DFT results

amorphous indium gallium zinc oxide with an atomic ratio of In:Ga:Zn = 4:1:1, O atom (bonded to 3 In and 1 Zn; 2.61 Å from the defect) at an O vacancy with one H 3.6 Å away (charge -1; as H on metal; the missing O was bonded to 2 In, 1 Ga and 1 Zn; the metals nearest to the vacant site are Zn at 1.8 Å, In at 1.8 Å, Zn at 2.5 Å, In at 2.7 Å and In at 3.5 Å)
functional: DFT (r2SCAN)
remark: not checked against measurements; a learned potential made the glass; it may ionize in a larger cell; metals trap two of the electrons, and in HSE06 such forms are almost never as stable as charge +1; without the cell's charged background, about 0.2 eV higher per unit of positive charge; with the core hole its sign may differ
initial-state ΔBE(O 1s) vs. the O mean in the defect-free film: -0.19 eV
initial-state contribution to the O 1s binding energy shift, referenced to the same atom with no defect present: 0.21 eV

amorphous gallium-zinc oxide (1:1 Ga:Zn), O atom (bonded to 2 Ga; 3.88 Å from the defect) at interstitial H (charge +1; as a hydroxyl; nearest metals Ga at 2.4 Å, Ga at 2.5 Å, Zn at 2.8 Å, Zn at 2.8 Å and Ga at 3.0 Å)
functional: DFT (r2SCAN)
remark: not checked against measurements; a learned potential made the glass; without the cell's charged background, about 0.2 eV higher per unit of positive charge; with the core hole its sign may differ
initial-state ΔBE(O 1s) vs. the O mean in the defect-free film: -0.39 eV
initial-state contribution to the O 1s binding energy shift, referenced to the same atom with no defect present: 0.13 eV

amorphous indium-zinc oxide (1:2 In:Zn), O atom (bonded to 1 In and 3 Zn; 3.42 Å from the defect) at an O vacancy with two H 4.1 and 4.2 Å away (charge 0; as two H on metals; the missing O was bonded to 4 In; the metals nearest to the vacant site are In at 2.3 Å, In at 2.6 Å, In at 2.6 Å, In at 2.8 Å and Zn at 3.0 Å)
functional: DFT (r2SCAN)
remark: not checked against measurements; a learned potential made the glass; with the core hole its sign may differ
initial-state ΔBE(O 1s) vs. the O mean in the defect-free film: -0.08 eV
initial-state contribution to the O 1s binding energy shift, referenced to the same atom with no defect present: -0.01 eV

amorphous InGaZnO4 with a low mass density of 5.24 g cm⁻³, O atom (bonded to 1 In, 1 Ga and 1 Zn; 3.13 Å from the defect) at an O vacancy with one H 2.8 Å away (charge -1; as H on metal; the missing O was bonded to 2 Ga and 2 Zn; the metals nearest to the vacant site are Ga at 1.5 Å, Ga at 1.6 Å, Zn at 2.5 Å, Zn at 2.8 Å and Ga at 3.6 Å)
functional: DFT (r2SCAN)
remark: not checked against measurements; a learned potential made the glass; metals trap two of the electrons, and in HSE06 such forms are almost never as stable as charge +1; without the cell's charged background, about 0.2 eV higher per unit of positive charge; with the core hole its sign may differ
initial-state ΔBE(O 1s) vs. the O mean in the defect-free film: -0.29 eV
initial-state contribution to the O 1s binding energy shift, referenced to the same atom with no defect present: -0.39 eV

amorphous indium gallium zinc oxide with an atomic ratio of In:Ga:Zn = 10:1:1, O atom (bonded to 4 In; 2.60 Å from the defect) at interstitial H (charge +1; as a hydroxyl; nearest metals Ga at 2.4 Å, In at 2.6 Å, In at 2.8 Å, In at 2.9 Å and Zn at 3.2 Å)
functional: DFT (r2SCAN)
remark: not checked against measurements; a learned potential made the glass; includes a lasting rearrangement of the glass; without the cell's charged background, about 0.2 eV higher per unit of positive charge; with the core hole its sign may differ
initial-state ΔBE(O 1s) vs. the O mean in the defect-free film: -0.35 eV
initial-state contribution to the O 1s binding energy shift, referenced to the same atom with no defect present: 0.05 eV

amorphous gallium-zinc oxide (5:1 Ga:Zn), O atom (bonded to 3 Ga; 3.60 Å from the defect) at an O vacancy with one H 4.0 Å away (charge +1; as H on metal; the missing O was bonded to 3 Ga; the metals nearest to the vacant site are Ga at 1.7 Å, Ga at 2.1 Å, Ga at 2.4 Å, Ga at 3.0 Å and Ga at 3.4 Å)
functional: DFT (r2SCAN)
remark: not checked against measurements; a learned potential made the glass; includes a lasting rearrangement of the glass; without the cell's charged background, about 0.2 eV higher per unit of positive charge; with the core hole its sign may differ
initial-state ΔBE(O 1s) vs. the O mean in the defect-free film: -0.06 eV
initial-state contribution to the O 1s binding energy shift, referenced to the same atom with no defect present: -0.33 eV

amorphous In-Zn oxide (In:Zn = 1:3), O atom (of a hydroxyl; neighbours Zn at 2.12 Å (which has 4 O), In at 2.21 Å (6 O), In at 2.27 Å (4 O); H at 0.969 Å; 0.97 Å from the defect) at an O vacancy holding two H (charge +2; as one H on metal and a hydroxyl; the missing O was bonded to 1 In and 3 Zn; nearest metals In at 1.9 Å, Zn at 2.2 Å, Zn at 2.2 Å, Zn at 2.3 Å and In at 3.3 Å)
functional: DFT (r2SCAN)
remark: not checked against measurements; a learned potential made the glass; without the cell's charged background, about 0.2 eV higher per unit of positive charge; with the core hole its sign may differ
initial-state ΔBE(O 1s) vs. the O mean in the defect-free film: 1.31 eV
initial-state contribution to the O 1s binding energy shift, referenced to the same atom with no defect present: 2.11 eV

amorphous indium-gallium oxide (1:2 In:Ga), O atom (bonded to 2 In and 1 Ga; 2.78 Å from the defect) at an O vacancy (charge +2; the missing O was bonded to 3 In and 1 Ga; nearest metals Ga at 2.3 Å, In at 2.3 Å, In at 2.4 Å, In at 2.7 Å and Ga at 2.9 Å)
functional: DFT (r2SCAN)
remark: not checked against measurements; a learned potential made the glass; without the cell's charged background, about 0.2 eV higher per unit of positive charge; with the core hole its sign may differ
initial-state ΔBE(O 1s) vs. the O mean in the defect-free film: 0.17 eV
initial-state contribution to the O 1s binding energy shift, referenced to the same atom with no defect present: 0.13 eV

amorphous In-Ga-Zn oxide (In:Ga:Zn = 1:2:1), O atom (bonded to 1 In and 2 Ga; 2.64 Å from the defect) at an O vacancy holding two H (charge 0; as two H on metals; the missing O was bonded to 2 In, 1 Ga and 1 Zn; nearest metals Zn at 2.1 Å, In at 2.2 Å, Ga at 2.3 Å, In at 2.4 Å and In at 3.3 Å)
functional: DFT (r2SCAN)
remark: not checked against measurements; a learned potential made the glass; with the core hole its sign may differ
initial-state ΔBE(O 1s) vs. the O mean in the defect-free film: 0.27 eV
initial-state contribution to the O 1s binding energy shift, referenced to the same atom with no defect present: 0.19 eV

amorphous indium-gallium oxide (1:5 In:Ga), O atom (bonded to 1 In and 2 Ga; 3.82 Å from the defect) at interstitial H (charge -1; as H on metal; nearest metals Ga at 1.6 Å, In at 2.3 Å, Ga at 3.0 Å, In at 3.1 Å and Ga at 3.2 Å)
functional: DFT (r2SCAN)
remark: not checked against measurements; a learned potential made the glass; usually not the lowest form at this charge; without the cell's charged background, about 0.2 eV higher per unit of positive charge; with the core hole its sign may differ
initial-state ΔBE(O 1s) vs. the O mean in the defect-free film: -0.63 eV
initial-state contribution to the O 1s binding energy shift, referenced to the same atom with no defect present: 0.03 eV

amorphous indium-zinc oxide (1:5 In:Zn), O atom (bonded to 4 Zn; 3.38 Å from the defect) at interstitial H (charge -1; as H on metal; nearest metals Zn at 1.6 Å, Zn at 1.7 Å, Zn at 2.9 Å, Zn at 3.2 Å and Zn at 3.2 Å)
functional: DFT (r2SCAN)
remark: not checked against measurements; a learned potential made the glass; usually not the lowest form at this charge; includes a lasting rearrangement of the glass; without the cell's charged background, about 0.2 eV higher per unit of positive charge; with the core hole its sign may differ
initial-state ΔBE(O 1s) vs. the O mean in the defect-free film: -0.15 eV
initial-state contribution to the O 1s binding energy shift, referenced to the same atom with no defect present: -0.08 eV

amorphous In-Ga oxide (In:Ga = 3:1), O atom (bonded to 3 In and 1 Ga; 3.41 Å from the defect) at an O vacancy holding one H (charge +1; as H on metal; the missing O was bonded to 3 In and 1 Ga; nearest metals Ga at 2.0 Å, In at 2.1 Å, In at 2.2 Å, In at 2.4 Å and In at 3.6 Å)
functional: DFT (r2SCAN)
remark: not checked against measurements; a learned potential made the glass; without the cell's charged background, about 0.2 eV higher per unit of positive charge; with the core hole its sign may differ
initial-state ΔBE(O 1s) vs. the O mean in the defect-free film: 0.40 eV
initial-state contribution to the O 1s binding energy shift, referenced to the same atom with no defect present: 0.03 eV

amorphous indium-gallium oxide (1:1 In:Ga), O atom (bonded to 1 In and 2 Ga; 3.81 Å from the defect) at an O vacancy (charge +2; the missing O was bonded to 3 In and 1 Ga; nearest metals In at 2.0 Å, In at 2.1 Å, Ga at 2.3 Å, In at 2.5 Å and Ga at 3.3 Å)
functional: DFT (r2SCAN)
remark: not checked against measurements; a learned potential made the glass; without the cell's charged background, about 0.2 eV higher per unit of positive charge; with the core hole its sign may differ
initial-state ΔBE(O 1s) vs. the O mean in the defect-free film: 0.53 eV
initial-state contribution to the O 1s binding energy shift, referenced to the same atom with no defect present: 0.44 eV

amorphous indium gallium zinc oxide with an atomic ratio of In:Ga:Zn = 1:3:2, O atom (bonded to 1 In and 2 Zn; 2.77 Å from the defect) at an O vacancy (charge +2; the missing O was bonded to 2 In, 1 Ga and 1 Zn; nearest metals Zn at 2.2 Å, In at 2.3 Å, In at 2.3 Å, Ga at 2.9 Å and Ga at 3.2 Å)
functional: DFT (r2SCAN)
remark: not checked against measurements; a learned potential made the glass; without the cell's charged background, about 0.2 eV higher per unit of positive charge; with the core hole its sign may differ
initial-state ΔBE(O 1s) vs. the O mean in the defect-free film: -0.16 eV
initial-state contribution to the O 1s binding energy shift, referenced to the same atom with no defect present: 0.08 eV

amorphous indium gallium zinc oxide with an atomic ratio of In:Ga:Zn = 5:1:3, O atom (bonded to 3 In and 1 Ga; 3.95 Å from the defect) at interstitial H (charge +1; as a hydroxyl; nearest metals In at 2.5 Å, In at 2.6 Å, Zn at 2.6 Å, In at 2.7 Å and Zn at 2.7 Å)
functional: DFT (r2SCAN)
remark: not checked against measurements; a learned potential made the glass; without the cell's charged background, about 0.2 eV higher per unit of positive charge; with the core hole its sign may differ
initial-state ΔBE(O 1s) vs. the O mean in the defect-free film: 0.43 eV
initial-state contribution to the O 1s binding energy shift, referenced to the same atom with no defect present: 0.08 eV

amorphous indium-gallium oxide (2:1 In:Ga), O atom (neighbours Ga at 1.84 Å (which has 5 O), In at 2.09 Å (4 O), In at 2.17 Å (5 O); 2.44 Å from the defect) at an O vacancy holding two H (charge 0; as two H on metals; the missing O was bonded to 2 In and 1 Ga; nearest metals Ga at 1.9 Å, In at 2.0 Å, In at 2.1 Å, In at 3.4 Å and In at 3.8 Å)
functional: DFT (r2SCAN)
remark: not checked against measurements; a learned potential made the glass; the structure isn't a minimum in HSE06; includes a lasting rearrangement of the glass; with the core hole its sign may differ
initial-state ΔBE(O 1s) vs. the O mean in the defect-free film: -0.21 eV
initial-state contribution to the O 1s binding energy shift, referenced to the same atom with no defect present: -0.78 eV